Calculations on ZrTiSi$_2$ (#31) ((001)-plane biaxial strain: -1.5%) with DFT (PBE) yield a volume of 16.0 A^3/atom.